Compound	Symmetry	Functional	Result
PSe2Zr2	R-3m	r2SCAN+rVV10	average Zr Bader charge 1.87 e; average P Bader charge -1.79 e; average Se Bader charge -0.97 e
Er5Ir4Si10	P4/mbm	r²SCAN	average Er Bader charge 1.63 e; average Ir Bader charge -2.13 e; average Si Bader charge 0.04 e